formula & system & functional & remark & mean solute segregation energy relative to the most stable bulk Mo site (negative for binding) [eV] \\
\hline
O at the asymmetric 61.9° grain boundary (1 -5 5)/(-7 -1 1) (Σ17) in bcc Mo & most stable arrangement found, 1.41 solute atoms per nm² & PBEsol & not checked against measurements; the solute changed the boundary's structure & -2.57 \\